a free-standing (100) film of 6 cation layers cut from polar orthorhombic (Pca21) Hf0.5Zr0.5O2, polar axis c, Hf and Zr in alternate planes, with 1 H2O taken up on each face per 26 Å² cell / HSE06 on r2SCAN+rVV10 geometries (remark: not checked against measurements; the bare film is only metastable; sensitive to the arrangement of H) / change in ionisation energy from the bare film (from the bulk band edge, mean of both faces) -0.69 eV
a free-standing (101) film of 8 cation layers cut from polar orthorhombic (Pca21) ZrO2, polar axis c, with 1 × (OH⁻ added on the positive face and H⁺ added on the negative face) per 37 Å² cell / r2SCAN+rVV10 (remark: not checked against measurements; the bare film is only metastable; sensitive to the arrangement of H) / change in ionisation energy from the bare film (from the bulk band edge, mean of both faces) -0.58 eV
freestanding HfO2 membrane with (011) faces and 8 cation layers, derived from the polar oIII polymorph (Pca2_1), polar c direction, ε∥ = -1.5% (biaxial), each 36 Å² cell carrying 1 extra OH⁻ on its positive surface and 1 extra H⁺ on its negative surface / one-shot HSE06 on r2SCAN+rVV10 orbitals and geometries (remark: not checked against measurements; the bare film is only metastable; sensitive to the arrangement of H) / change in ionisation energy from the bare film (from the bulk band edge, mean of both faces) 0.09 eV